Calculated properties

We ran HISS on the Zr-H pair (Zr_Si–H_i) in alpha-quartz SiO2 [P3221, No. 154] (net spin 1 μB at charge 0 and 0 μB at charge -1, in a metastable form at charge 0) (remark: one charge is never the lowest (negative U)) and found that its ΔQ (0/-1) is 4.36 amu^½ Å and its largest atom displacement on changing charge state, 0/-1 is 1.06 Å.

We ran DD-r2SCAN on Cd on a lattice site (Cd_Si) in diamond cubic Si [Fd-3m, No. 227] (net spin 1 μB at charge -1 and 0 μB at charge -2) and found that its ΔQ (-1/-2) is 1.43 amu^½ Å and its largest atom displacement on changing charge state, -1/-2 is 0.08 Å.